Calculated properties

Compound & Symmetry & Functional & Volume-normalised absorption cross-section of a small spherical particle in water over 400–700 nm [μm²/μm³] & Volume-normalised absorption cross-section of a small spherical particle in water over 700–1350 nm [μm²/μm³] \\
\hline
ZnAuAg4 & Amm2, no. 38 & r²SCAN & 27 & 1.4 \\